DFT results

formula; symmetry; method; theoretical bandgap [eV]
La3Zn2N3P2; I4/mmm; HISS; 0.00